Computed values

GaN:Si (P63mc, [Si] = 2.7×10²¹ cm⁻³, 6.25% of N sites), periodically repeated neutral dopants, lattice constants fixed at the undoped r2SCAN values, no SOC by TASK on r2SCAN geometries (remark: not checked against measurements; the valence band edge is ill-defined) → dopant-induced shift ΔE of the lowest-lying sublevel of the majority-spin valence-band edge -0.158 eV, spectral weight of the lowest component of the split valence band maximum in the majority-spin channel 64 %, doping-induced valence-band-edge shift ΔE_v for the second-lowest split component (majority spin) 1.842 eV, spectral weight of the second-lowest majority-spin level derived from the valence-band edge 21 %
hexagonal MoS2 (2H, P63/mmc) with 12.5% Ta occupancy of the Mo site (2.3×10²¹ Ta atoms/cm³), layered bulk, neutral dopants in a periodic supercell, undoped r2SCAN+rVV10 lattice parameters, without SOC by HSE06 on r2SCAN+rVV10 geometries (remark: not checked against measurements) → energy of the lowest VBM-derived level in the doped crystal relative to the undoped VBM -0.880 eV, spectral weight of the lowest sublevel of the split valence band edge 7 %, doping shift ΔE_v of the second-lowest-energy component of the split VB edge 0.319 eV, spectral weight w of the second-lowest-lying state split from the VB edge 90 %
N-doped 2H-WSe2 (P63/mmc) with 2.08% of Se sites substituted (6.7×10²⁰ cm⁻³), layered bulk, neutral dopants in a periodic supercell, undoped r2SCAN+rVV10 lattice parameters, without SOC by LAK on r2SCAN+rVV10 geometries (remark: not checked against measurements; its carriers are neither clearly free nor bound; the valence band edge is ill-defined) → minority-spin VB edge shift (doped − undoped), lowest split level -0.491 eV, lowest E_v sublevel spectral weight (minority spin) 25 %, minority-spin VB edge shift (doped − undoped), second-lowest split level 0.278 eV, spectral weight of the next-to-lowest minority-spin level formed by the splitting of the top of the valence band 70 %
3C-SiC (F-43m) with Bi on 6.25% of the C sites (3.0×10²¹ cm⁻³), periodic array of neutral dopants, at the undoped r2SCAN lattice, no spin-orbit coupling by HSE06 on r2SCAN geometries (remark: not checked against measurements; its carriers are neither clearly free nor bound; the valence band edge is ill-defined) → energy of the lowest VBM-derived level in the doped crystal relative to the undoped VBM -0.744 eV, spectral weight of the lowest sublevel of the split valence band edge 49 %, doping shift ΔE_v of the second-lowest-energy component of the split VB edge 0.901 eV, spectral weight w of the second-lowest-lying state split from the VB edge 44 %
InGaZnO4 (R3m) with W on 25% of the Zn sites (3.1×10²¹ cm⁻³), crystal with Ga and Zn in separate layers, periodic array of neutral dopants, at the undoped r2SCAN lattice, site symmetry m, no spin-orbit coupling by HSE06 on r2SCAN geometries (remark: not checked against measurements; another form is close in energy, and other methods may prefer it; the valence band edge is ill-defined) → dopant-induced shift ΔE of the lowest-lying sublevel of the majority-spin valence-band edge -1.104 eV, spectral weight of the lowest component of the split valence band maximum in the majority-spin channel 9 %, doping-induced valence-band-edge shift ΔE_v for the second-lowest split component (majority spin) -0.979 eV, spectral weight of the second-lowest majority-spin level derived from the valence-band edge 13 %, shift on doping of the third-lowest level into which the valence band edge splits (majority spin) -0.804 eV, spectral weight of the third-lowest level into which the valence band edge splits (majority spin) 8 %
Al-doped 4H-SiC (P6₃mc, 1.0×10²¹ cm⁻³, 2.08% of C sites substituted), periodically repeated neutral dopants, h site coordinated by 4 Si, r2SCAN lattice constants of the pristine host, site symmetry 3m, no SOC by TASK on r2SCAN geometries (remark: not checked against measurements; another form is close in energy, and other methods may prefer it; the valence band edge is ill-defined) → dopant-induced shift ΔE of the lowest-lying sublevel of the majority-spin valence-band edge -0.208 eV, spectral weight of the lowest component of the split valence band maximum in the majority-spin channel 72 %, doping-induced valence-band-edge shift ΔE_v for the second-lowest split component (majority spin) 1.012 eV, spectral weight of the second-lowest majority-spin level derived from the valence-band edge 22 %
In2O3 (space group Ia-3) with 6.25% of the In atoms replaced by La (1.9×10²¹ cm⁻³), periodic supercell, dopant charge state q = 0, site next to 6 O, undoped r2SCAN cell parameters, site point group 2, SOC not included by HSE06 on r2SCAN geometries (remark: not checked against measurements; another form is close in energy, and other methods may prefer it) → energy of the lowest VBM-derived level in the doped crystal relative to the undoped VBM -0.158 eV, spectral weight of the lowest sublevel of the split valence band edge 13 %, doping shift ΔE_v of the second-lowest-energy component of the split VB edge -0.090 eV, spectral weight w of the second-lowest-lying state split from the VB edge 19 %, shift on doping of the third-lowest level into which the valence band edge splits -0.010 eV, spectral weight of the third-lowest level into which the valence band edge splits 60 %
ZnO:Zr (P63mc, [Zr] = 2.6×10²¹ cm⁻³, 6.25% of Zn sites), periodically repeated neutral dopants, lattice constants fixed at the undoped r2SCAN values, no SOC by HSE06 on r2SCAN geometries (remark: not checked against measurements) → energy of the lowest VBM-derived level in the doped crystal relative to the undoped VBM -0.635 eV, spectral weight of the lowest sublevel of the split valence band edge 9 %, doping shift ΔE_v of the second-lowest-energy component of the split VB edge 0.007 eV, spectral weight w of the second-lowest-lying state split from the VB edge 68 %
4H-SiC (P63mc) with As on 2.78% of the C sites (1.3×10²¹ cm⁻³), periodic array of neutral dopants, site beside 4 Si (hexagonal), at the undoped r2SCAN lattice, site symmetry 3m, no spin-orbit coupling by HSE06 on r2SCAN geometries (remark: not checked against measurements; another form is close in energy, and other methods may prefer it) → energy of the lowest VBM-derived level in the doped crystal relative to the undoped VBM -0.437 eV, spectral weight of the lowest sublevel of the split valence band edge 14 %, doping shift ΔE_v of the second-lowest-energy component of the split VB edge 0.114 eV, spectral weight w of the second-lowest-lying state split from the VB edge 82 %
4H-SiC (P63mc) with Ga on 2.08% of the C sites (1.0×10²¹ cm⁻³), periodic array of neutral dopants, site beside 4 Si (hexagonal), at the undoped r2SCAN lattice, site symmetry 3m, no spin-orbit coupling by DFT (r2SCAN) (remark: not checked against measurements; another form is close in energy, and other methods may prefer it; the valence band edge is ill-defined) → dopant-induced shift ΔE of the lowest-lying sublevel of the majority-spin valence-band edge -0.216 eV, spectral weight of the lowest component of the split valence band maximum in the majority-spin channel 67 %, doping-induced valence-band-edge shift ΔE_v for the second-lowest split component (majority spin) 0.775 eV, spectral weight of the second-lowest majority-spin level derived from the valence-band edge 28 %
As-doped 4H-SiC (P6₃mc, 3.0×10²¹ cm⁻³, 6.25% of C sites substituted), periodically repeated neutral dopants, h site coordinated by 4 Si, r2SCAN lattice constants of the pristine host, site symmetry 3m, no SOC by LAK on r2SCAN geometries (remark: not checked against measurements; another form is close in energy, and other methods may prefer it; its carriers are neither clearly free nor bound; the valence band edge is ill-defined) → energy of the lowest VBM-derived level in the doped crystal relative to the undoped VBM -0.383 eV, spectral weight of the lowest sublevel of the split valence band edge 50 %, doping shift ΔE_v of the second-lowest-energy component of the split VB edge 0.757 eV, spectral weight w of the second-lowest-lying state split from the VB edge 44 %
crystalline InP (F-43m) containing 6.25 Ge_P impurities per hundred P sites (1.2×10²¹ cm⁻³), ordered doping with neutral centers, lattice parameters constrained to undoped r2SCAN+rVV10 values, excluding spin-orbit coupling by DFT (r2SCAN) (remark: not checked against measurements) → energy of the lowest VBM-derived level in the doped crystal relative to the undoped VBM -0.583 eV, spectral weight of the lowest sublevel of the split valence band edge 14 %, doping shift ΔE_v of the second-lowest-energy component of the split VB edge 0.271 eV, spectral weight w of the second-lowest-lying state split from the VB edge 84 %
In-doped 4H-SiC (P6₃mc, 1.3×10²¹ cm⁻³, 2.78% of C sites substituted), periodically repeated neutral dopants, h site coordinated by 4 Si, r2SCAN lattice constants of the pristine host, site symmetry 3m, no SOC by LAK on r2SCAN geometries (remark: not checked against measurements; another form is close in energy, and other methods may prefer it) → dopant-induced shift ΔE of the lowest-lying sublevel of the majority-spin valence-band edge -0.185 eV, spectral weight of the lowest component of the split valence band maximum in the majority-spin channel 80 %, doping-induced valence-band-edge shift ΔE_v for the second-lowest split component (majority spin) 1.890 eV, spectral weight of the second-lowest majority-spin level derived from the valence-band edge 11 %
InGaZnO4 (R3m) with Y on 25% of the Zn sites (3.1×10²¹ cm⁻³), crystal with Ga and Zn in separate layers, periodic array of neutral dopants, at the undoped r2SCAN lattice, no spin-orbit coupling by LAK on r2SCAN geometries (remark: not checked against measurements; the valence band edge is ill-defined) → energy of the lowest VBM-derived level in the doped crystal relative to the undoped VBM -0.926 eV, spectral weight of the lowest sublevel of the split valence band edge 22 %, doping shift ΔE_v of the second-lowest-energy component of the split VB edge -0.496 eV, spectral weight w of the second-lowest-lying state split from the VB edge 46 %
tetragonal SnO2 (P42/mnm) with 2.08% of the O atoms replaced by S (1.1×10²¹ cm⁻³), periodic array of neutral dopants, at the undoped r2SCAN lattice, site symmetry m, no spin-orbit coupling by TASK on r2SCAN geometries (remark: not checked against measurements; another form is close in energy, and other methods may prefer it; the valence band edge is ill-defined) → energy of the lowest VBM-derived level in the doped crystal relative to the undoped VBM -0.108 eV, spectral weight of the lowest sublevel of the split valence band edge 75 %, doping shift ΔE_v of the second-lowest-energy component of the split VB edge 0.393 eV, spectral weight w of the second-lowest-lying state split from the VB edge 18 %
GaN:Ge (P63mc, [Ge] = 2.7×10²¹ cm⁻³, 6.25% of N sites), periodically repeated neutral dopants, lattice constants fixed at the undoped r2SCAN values, no SOC by HSE06 on r2SCAN geometries (remark: not checked against measurements; the valence band edge is ill-defined) → dopant-induced shift ΔE of the lowest-lying sublevel of the majority-spin valence-band edge -0.166 eV, spectral weight of the lowest component of the split valence band maximum in the majority-spin channel 66 %, doping-induced valence-band-edge shift ΔE_v for the second-lowest split component (majority spin) 2.066 eV, spectral weight of the second-lowest majority-spin level derived from the valence-band edge 19 %
In2O3 (space group Ia-3) with 4.17% of the O atoms replaced by F (1.9×10²¹ cm⁻³), periodically repeated neutral dopants, lattice constants fixed at the undoped r2SCAN values, no SOC by LAK on r2SCAN geometries (remark: not checked against measurements) → energy of the lowest VBM-derived level in the doped crystal relative to the undoped VBM -0.097 eV, spectral weight of the lowest sublevel of the split valence band edge 36 %, doping shift ΔE_v of the second-lowest-energy component of the split VB edge -0.020 eV, spectral weight w of the second-lowest-lying state split from the VB edge 59 %
In-doped 4H-SiC (P6₃mc, 3.0×10²¹ cm⁻³, 6.25% of Si sites substituted), periodically repeated neutral dopants, h site coordinated by 4 C, r2SCAN lattice constants of the pristine host, site symmetry 3m, no SOC by DFT (r2SCAN) (remark: not checked against measurements; another form is close in energy, and other methods may prefer it; its carriers are neither clearly free nor bound; the valence band edge is ill-defined) → dopant-induced shift ΔE of the lowest-lying sublevel of the majority-spin valence-band edge -0.306 eV, spectral weight of the lowest component of the split valence band maximum in the majority-spin channel 49 %, doping-induced valence-band-edge shift ΔE_v for the second-lowest split component (majority spin) 0.398 eV, spectral weight of the second-lowest majority-spin level derived from the valence-band edge 43 %
N-doped 3C-SiC (F-43m, 4.5×10²⁰ cm⁻³, 0.926% of Si sites substituted), ordered neutral dopants, r2SCAN lattice parameters of the pristine host, site symmetry 3m, spin-orbit coupling neglected by LAK on r2SCAN geometries (remark: not checked against measurements) → minority-spin VB edge shift (doped − undoped), lowest split level -0.127 eV, lowest E_v sublevel spectral weight (minority spin) 21 %, minority-spin VB edge shift (doped − undoped), second-lowest split level -0.001 eV, spectral weight of the next-to-lowest minority-spin level formed by the splitting of the top of the valence band 66 %, shift on doping of the third-lowest level into which the valence band edge splits (minority spin) 0.493 eV, spectral weight of the third-lowest level into which the valence band edge splits (minority spin) 11 %
crystalline SiGe (F-43m) containing 6.25 In_Si impurities per hundred Si sites (1.5×10²¹ cm⁻³), periodically doped ordered alloy, neutral impurities, r2SCAN cell parameters from before doping, excluding SOC by HSE06 on r2SCAN geometries (remark: not checked against measurements) → energy of the lowest VBM-derived level in the doped crystal relative to the undoped VBM -0.980 eV, spectral weight of the lowest sublevel of the split valence band edge 10 %, doping shift ΔE_v of the second-lowest-energy component of the split VB edge 0.275 eV, spectral weight w of the second-lowest-lying state split from the VB edge 87 %
4H-SiC (P63mc) with N on 6.25% of the Si sites (3.0×10²¹ cm⁻³), periodic array of neutral dopants, site beside 4 C (quasi-cubic), at the undoped r2SCAN lattice, site symmetry m, no spin-orbit coupling by DFT (r2SCAN) (remark: not checked against measurements; another form is close in energy, and other methods may prefer it; the valence band edge is ill-defined) → minority-spin VB edge shift (doped − undoped), lowest split level -0.330 eV, lowest E_v sublevel spectral weight (minority spin) 13 %, minority-spin VB edge shift (doped − undoped), second-lowest split level -0.159 eV, spectral weight of the next-to-lowest minority-spin level formed by the splitting of the top of the valence band 10 %, shift on doping of the third-lowest level into which the valence band edge splits (minority spin) 0.003 eV, spectral weight of the third-lowest level into which the valence band edge splits (minority spin) 46 %
3C-SiC (F-43m) with Ge on 0.926% of the C sites (4.5×10²⁰ cm⁻³), periodic array of neutral dopants, at the undoped r2SCAN lattice, no spin-orbit coupling by TASK on r2SCAN geometries (remark: not checked against measurements; the valence band edge is ill-defined) → energy of the lowest VBM-derived level in the doped crystal relative to the undoped VBM -0.117 eV, spectral weight of the lowest sublevel of the split valence band edge 65 %, doping shift ΔE_v of the second-lowest-energy component of the split VB edge 0.332 eV, spectral weight w of the second-lowest-lying state split from the VB edge 32 %
N-doped 3C-SiC (F-43m, 7.6×10²⁰ cm⁻³, 1.56% of Si sites substituted), ordered neutral dopants, r2SCAN lattice parameters of the pristine host, site symmetry 3m, spin-orbit coupling neglected by DFT (r2SCAN) (remark: not checked against measurements) → minority-spin VB edge shift (doped − undoped), lowest split level -0.195 eV, lowest E_v sublevel spectral weight (minority spin) 18 %, minority-spin VB edge shift (doped − undoped), second-lowest split level -0.004 eV, spectral weight of the next-to-lowest minority-spin level formed by the splitting of the top of the valence band 65 %, shift on doping of the third-lowest level into which the valence band edge splits (minority spin) 0.535 eV, spectral weight of the third-lowest level into which the valence band edge splits (minority spin) 14 %
heavily nitrogen-doped 3C-SiC (F-43m, doping concentration 1.8×10²¹ cm⁻³, 3.7% Si-site substitution), ordered neutral dopants, r2SCAN lattice parameters of the pristine host, site symmetry 3m, spin-orbit coupling neglected by TASK on r2SCAN geometries (remark: not checked against measurements; the valence band edge is ill-defined) → minority-spin VB edge shift (doped − undoped), lowest split level -0.424 eV, lowest E_v sublevel spectral weight (minority spin) 13 %, minority-spin VB edge shift (doped − undoped), second-lowest split level 0.004 eV, spectral weight of the next-to-lowest minority-spin level formed by the splitting of the top of the valence band 64 %, shift on doping of the third-lowest level into which the valence band edge splits (minority spin) 0.740 eV, spectral weight of the third-lowest level into which the valence band edge splits (minority spin) 18 %